DFT results

Formula & Space group & Functional & Result \\
\hline
NbZr3Si4 & Pmmm & GGA-PBEsol & average DOS within approximately ±0.2 eV of the Fermi level 0.467 states/eV per atom \\
InGaAlN3 & P3m1 & DFT-LDA & average volume per atom 12.2 Å3/atom \\